Crystal; Case; Theory; Remark; Result
bare Cu(111); ordered monolayer of the carboxylic acid C8H8O2 (R-COOH → RCOO* + ½ H2, R = benzyl), 5.21 molecules per nm², 2 per cell; BEEF-vdW on rev-vdW-DF2 geometries; "this kind of calculation missed its lab check; such changes were mostly too negative"; ΔWF upon coating -0.64 eV
adsorbate-free monoclinic ZrO2(-111) surface; ordered monolayer of the amine C10H6F17N (R-NH2 → RNH2*, R = 1H,1H,2H,2H-perfluorodecyl), 3.38 × 10¹⁴ molecules/cm², 3 per cell; BEEF-vdW on rev-vdW-DF2 geometries; "this kind of calculation missed its lab check; such changes were mostly too negative"; work function shift ΔΦ on coating (vacuum-level step, excluding band bending) -1.00 eV